Calculated properties

An H atom (neighbours Ga at 1.55 Å (which has 3 O); nearest O at 2.60 and 2.66 Å) at an O vacancy holding one H (charge -1; as H on metal; the missing O was bonded to 1 Ga and 2 Zn; nearest metals Ga at 1.6 Å, Zn at 2.4 Å, Zn at 2.8 Å, Zn at 3.3 Å and Ga at 3.3 Å) in a-InGaZnO₄ (low density, 5.53 g/cc) was studied in r²SCAN (remark: such values missed their lab check, which had only other elements; a learned potential made the glass; metals trap two of the electrons, and in HSE06 such forms are almost never as stable as charge +1), where its ²H NMR quadrupolar coupling parameter C_Q equals 0.077 MHz and its asymmetry parameter of the nuclear quadrupole interaction equals 0.08.